Computed values

Calculations on ruthenium in R-3m, no. 166 with HISS yield a near-Fermi-level density of states (DOS, window half-width ≈ 0.2 eV) of 0.648 states/eV per atom and a mean Fermi speed of 6.979 10⁵ m/s. With AM05, we obtain for Ir1 O6 Rh1 Sr1 in P312, no. 149 a near-Fermi-level density of states (DOS, window half-width ≈ 0.2 eV) of 0.842 states/eV per atom, a spin polarisation in the vicinity of the Fermi level of 16.40 % and a maximum local spin moment of 0.482 Bohr magnetons.